Computed values

Q: What does PET-OMat-S (machine-learned potential) give for the Ce-Pt-Zn-Sn compound Ce2Pt4ZnSn3 (space group #115)?
A: The formation energy is -0.77 eV/atom.

Task: estimate the DFT (LDA) result for strontium ruthenium iron selenide (Sr3RuFe2Se9) (space group #164) (remark: doubtful: it includes the strain energy of another functional's geometry).
Answer: formation energy -0.67 eV/atom

Task: estimate the DFT-HSE06 result for zinc tantalum vanadium oxide (ZnTaVO6) (space group #8).
Answer: formation energy -2.40 eV/atom

Task: estimate the DFT-r2SCAN result for AgGe2As3 (space group #44).
Answer: formation energy 0.01 eV/atom

Task: estimate the DFT (LDA) result for cobalt nickel germanide (Co2NiGe) (space group #123) (remark: doubtful: it relaxed to a cell whose proportions differ from the given one's by over 8%).
Answer: formation energy -0.21 eV/atom

Q: What does SevenNet-0 (machine-learned potential) give for strontium rhodium fluoride (SrRhF6) (space group #166)?
A: The formation energy is -2.39 eV/atom.

Q: What does DFT-r2SCAN give for Hf2NbAl (space group Cmcm)?
A: The formation energy is -0.25 eV/atom.

Task: estimate the r²SCAN+D3(BJ) result for titanium molybdenum selenide (TiMo2Se6) (space group #156).
Answer: formation energy -0.88 eV/atom

Task: estimate the MS-B86bl result for V2CrC2 (space group Cmc21) (remark: doubtful: it includes the strain energy of another functional's geometry).
Answer: formation energy -0.33 eV/atom

Task: estimate the DFT-PBEsol result for the Pd-Pt-Ni compound Pd2Pt3Ni2 (space group #107).
Answer: formation energy -0.01 eV/atom

Q: What does PET-OMat-S (machine-learned potential) give for the Y-Pd-Zn-Cd compound Y3Pd3Zn2Cd (space group #38)?
A: The formation energy is -0.75 eV/atom.

Task: estimate the DFT (LDA) result for aluminum lutetium oxide (AlLuO3) (space group #167) (remark: doubtful: it includes the strain energy of another functional's geometry).
Answer: formation energy -3.35 eV/atom

Q: What does DFT-HSE06 give for TaBAsO (space group P4/nmm) (remark: doubtful: it includes the strain energy of another functional's geometry)?
A: The formation energy is -0.19 eV/atom.

Q: What does vdW-DF-C09 give for lanthanum copper zinc germanide (LaCuZnGe2) (space group #119)?
A: The formation energy is -0.52 eV/atom.

Task: estimate the OFR2 result for chalcopyrite MgGeAs2.
Answer: formation energy -0.29 eV/atom

Task: estimate the DFT (LDA) result for the Ir-Au-Sn compound Ir4AuSn5 (space group #123) (remark: doubtful: it includes the strain energy of another functional's geometry).
Answer: formation energy 0.04 eV/atom

Q: What does PET-MAD-S 1.6 (machine-learned potential) give for AsS2 (space group #205) (remark: doubtful: it includes the strain energy of another functional's geometry)?
A: The formation energy is 0.25 eV/atom.

Q: What does DFT-HSE06 give for the Ba-Eu-Y compound BaEu4Y4 (space group #139)?
A: The formation energy is 0.19 eV/atom.

Task: estimate the DFT-HSE06 result for Mg2GeS4 (space group #227).
Answer: formation energy -0.98 eV/atom

Q: What does DFT-PBEsol give for the Co-Cu-Ni compound Co2Cu2Ni (space group #2) (ordered P-1 structure with 61% unlike-atom pairs)?
A: The formation energy is 0.10 eV/atom.

Q: What does OFR2 give for ordered W0.75Mo0.25Mn2 (space group #156)?
A: The formation energy is -0.07 eV/atom.

Q: What does DFT-HSE06 give for cubic K3ScF6 (space group Fm-3m)?
A: The formation energy is -3.42 eV/atom.

Task: estimate the DFT-HSE06 result for InAl2N2As (space group P3m1) (remark: doubtful: it includes the strain energy of another functional's geometry).
Answer: formation energy -0.39 eV/atom

Q: What does DFT-PBEsol give for the Ba-Ni-Mn compound Ba6NiMn (space group #163) (remark: not the ground state)?
A: The formation energy is 0.26 eV/atom.